DFT results

Nb2Ag in Fmmm was studied in optB88-vdW, where its DOS near E_F (about ±0.2 eV) equals 0.668 states/eV per atom and its mean Fermi velocity ⟨v_F⟩ equals 4.722 10⁵ m/s. Within DFT (PBEsol), WNbS3Te in P3m1 is found to have a DOS near E_F (about ±0.2 eV) of 0.474 states/eV per atom.